Within r²SCAN on HSE06 geometries, a S atom occupying an O lattice site paired with a Si atom occupying a Hf lattice site in monoclinic HfO2 (charge +1, spin 1/2, on the O site with 4 Hf at a mean 2.20 Å, about C1 symmetry, nucleus: Hf with 6 O at 1.99 to 2.22 Å and 1 S at 2.57 Å, 2.57 Å from the atom with the most spin) (remark: this charge is never the stable one) is found to have an atomic spin population (Voronoi partitioning) of 0.019 electrons. A Zn interstitial in zinc-blende Si0.5Ge0.5 (F-43m, No. 216) (an ordered alloy, charge +1, spin 1/2, about Td symmetry, nucleus: Ge with 4 Si at 2.40 to 2.47 Å and 1 Zn at 2.83 Å, 2.83 Å from the atom with the most spin, mean of 6 alike) was studied in PBEsol on HSE06 geometries (remark: another electronic state than HSE06's; not a gapped ground state in this method; the isotropic part lacks core polarization), where its isotropic ⁷³Ge hyperfine constant equals 0.13 MHz and its uniaxial part (A∥ − A_iso)/2 of the Ge-73 hyperfine tensor equals 0.01 MHz. Random substitution of copper by molybdenum in cubic Cu (Fm-3m, No. 225) (c = 12.0/100 per lattice site, FM starting guess, static ions, averaged over current directions) was studied in PBEsol + Kubo-Greenwood (remark: relaxed without spin), where its residual electrical resistivity of the up-spin subband alone (initial moments taken as spin up) equals 270 μΩ cm and its ρ0↓ (↓ = spin antiparallel to the starting moments) equals 270 μΩ cm. A Zn atom (with a share of the trapped electrons; neighbours O at 2.02, 2.02 and 2.07 Å; nearest metal Ga at 2.44 Å; 1.59 Å from the defect) at an O vacancy (charge 0; the missing O was bonded to 1 Ga and 3 Zn; nearest metals Ga at 1.5 Å, Zn at 1.6 Å, Zn at 2.7 Å, Zn at 2.8 Å and Zn at 3.1 Å) in amorphous gallium zinc oxide with an atomic Ga:Zn ratio of 1:5 was studied in LAK ΔSCF on r²SCAN geometries (remark: not checked against measurements; a learned potential made the glass), where its Zn 2p core-level binding energy shift relative to the Zn average in the defect-free film equals -0.44 eV. The reaction H2S(g) → SH* + H* (dissociative adsorption; SH goes to the Ga atom and H to the As atom) at two bonded surface atoms (bare Ga and bare As) on clean GaAs(111)A-2×2 (1.66 nm² cell) was studied in rev-vdW-DF2//r²SCAN+rVV10 (remark: r2SCAN+rVV10 missed its lab check on barriers), where its forward reaction barrier from the adsorbed state equals 0.66 eV, its TS energy vs. separated reactants equals 0.30 eV and its activation energy for the back reaction equals 0.75 eV. amorphous Co35Ti65 (melt-quenched, begun with parallel moments, atoms at rest) was studied in r²SCAN + Kubo-Greenwood on PBEsol geometries (remark: the same calculation in PBEsol missed its lab check on glasses; some moments ended antiparallel, which may not be the lowest order; this functional tends to overestimate metals' moments; a learned potential made the glass), where its residual resistivity of one spin channel alone, spin parallel to the starting moments equals 370 μΩ cm and its channel-resolved ρ0, spin antiparallel to the initial moments equals 370 μΩ cm. an adlayer of cod on Al/Cu-terminated η2-CuAl(001) (axes b < c < a) (1.23 nm² cell, cod: 1,5-cyclooctadiene) was studied in r²SCAN+rVV10//rev-vdW-DF2 (remark: not checked against measurements; the surface itself rearranges), where its coverage-averaged adsorption energy at 3.2/nm², per adsorbate, negative when stable equals -1.04 eV. A C atom occupying a La lattice site in hexagonal La2O3 (spin-polarized, total moment 0 μB at charge state -1 and 1 μB at charge state -2, not the lowest-energy structure but a metastable one at charge state -1) was studied in DFT-r2SCAN (remark: it has rearranged away from the named sites; one charge is never the lowest (negative U); the same atoms are lower as another defect; this method missed its lab check), where its (−1/−2) charge transition level above the VBM equals 3.55 eV and its (−1/−2) charge transition level below the CBM equals 0.68 eV. oxygen vacancy with incorporated hydrogen near the interface between amorphous ZrO2 and the amorphous Al2O3 beneath it (0.1 Å deep in a-Al2O3, measured from interface 1) was studied in DFT-r2SCAN (remark: one site in one model; includes a wider rearrangement of the stack; not checked against measurements), where its E_bind of H (isolated-atom reference, positive = stable against loss of the atom), same charge -1 with and without the atom equals 2.72 eV and its energy required to remove the H atom to a free atom, with the Fermi level at the CBM of amorphous ZrO2 equals 2.71 eV. A Rh atom occupying a Zr lattice site in monoclinic ZrO2 (charge -3, atom: Zr with 7 O at 2.07 to 2.32 Å and 1 Rh at 2.72 Å, 2.7 Å from the defect) was studied in DFT-r2SCAN, where its Zr Bader charge q (ground state) equals 2.55 e and its shift in the QTAIM atomic charge of Zr from its value in the defect-free crystal equals -0.11 e. the Ruddlesden-Popper form of Sr4Zr3O10 ((001) layer biaxially strained by +2%, P21/c space group) was studied in DD-PBE0 on r²SCAN+rVV10 geometries (remark: not checked against measurements; the Ruddlesden-Popper cell can't hold tilts that may lower it), where its theoretical bandgap equals 5.64 eV. a RuAl(110)/Pca2_1-Hf0.5Zr0.5O2(001)/RuAl(110) heterostructure under short-circuit boundary conditions (8-cation-plane ordered film, CsCl-type RuAl strained to the film lattice, abrupt single-domain model, cubic fluorite as the zero of polarization, 1/2 O added for every outermost cation at the top interface, P directed toward it) was studied in LDA on r²SCAN+rVV10 geometries (remark: not checked against measurements; includes any change in the interface's reconstruction), where its excess-oxygen formation energy at the initially stoichiometric interface (uncorrected, chemical potential set by O2 at 0 K) equals -4.20 eV per O added.